First-principles data

Hf2Zr2C3Cl2 (space group P-3m1) | r2SCAN+D4 | mean surface energy of the equilibrium shape 0.26 J/m² | share of the equilibrium shape on its main form of face 88 % | flatness of the equilibrium shape 13.40 | elongation of the equilibrium shape 1 | sphericity of the equilibrium shape 0.37